DFT results

TiSnSe4 (C2/m), +2.4% biaxial strain in the (100) plane / HSE06+D3(BJ) / theoretical band gap Eg: 0.00 eV
Ca2 Mg1 O3 (Immm, no. 71) / hybrid DFT (HSE06) / theoretical band gap Eg: 5.92 eV
Ag1 Be1 Na1 Se4 Si1 (I-4, no. 82), -2.4% uniaxial strain along [110] / hybrid DFT (HSE06) / theoretical band gap Eg: 2.64 eV
Ge1 In1 Ir2 (P4/mmm, no. 123) / MS-PBEl / theoretical band gap Eg: 0.00 eV
sodium ozonide (NaO3) (P2_1, no. 4), +1% uniaxial strain along [001], other dimensions held / DFT-PBEsol / theoretical band gap Eg: 0.00 eV
AgSbS (C2/m), at 6 GPa / AM05 / theoretical band gap Eg: 0.00 eV
Al1 As1 Ga1 N1 (P222_1, no. 17), +2% biaxial strain in the (010) plane, other dimensions held / hybrid DFT (HSE06) / theoretical band gap Eg: 0.00 eV
Al1 Ga1 Zn2 (C2/m, no. 12), at 4 GPa / hybrid DFT (HSE06) / theoretical band gap Eg: 0.00 eV